Simulation summary

Q: What does r2SCAN+rVV10 give for a short-circuited Al(111)/wurtzite Al0.67Sc0.33N(0001)/Al(111) capacitor (16 cation planes thick, ordered alloy with zigzag chains of the rarer cation, fcc Al strained to fit the film, abrupt single-domain model, planes counted from the interface that the polarization points away from) (remark: not checked against measurements; an electrode reconstructed)?
A: The out-of-plane polar cation–anion displacement in cation layer 1 is 0.49 Å, the out-of-plane polar cation–anion displacement in cation layer 2 is 0.51 Å, the out-of-plane polar cation–anion displacement in cation layer 3 is 0.51 Å, the out-of-plane polar cation–anion displacement in cation layer 4 is 0.51 Å, the out-of-plane polar cation–anion displacement in cation layer 5 is 0.51 Å and the out-of-plane polar cation–anion displacement in cation layer 6 is 0.51 Å.

Task: estimate the r2SCAN+rVV10 result for a metal-ferroelectric-metal stack of (111)-oriented Pca2_1 Hf0.5Zr0.5O2 and Pt(111) electrodes at zero bias (6 cation planes thick, ordered alloy, fcc Pt strained to fit the film, abrupt single-domain model, polarization counted from cubic fluorite, polarized from bottom to top, with one O vacancy just under cation plane 2 from the bottom (by its place in the cubic fluorite), on a site that is threefold in the bulk, one per 45 Å², neutral cell, planes counted from the interface that the polarization points away from) (remark: not checked against measurements; an electrode reconstructed; the defect is spread over several sites).
Answer: out-of-plane polar cation–anion displacement in cation layer 1 -0.23 Å, out-of-plane polar cation–anion displacement in cation layer 2 0.15 Å, out-of-plane polar cation–anion displacement in cation layer 3 0.16 Å, out-of-plane polar cation–anion displacement in cation layer 4 0.19 Å, out-of-plane polar cation–anion displacement in cation layer 5 0.18 Å and out-of-plane polar cation–anion displacement in cation layer 6 0.25 Å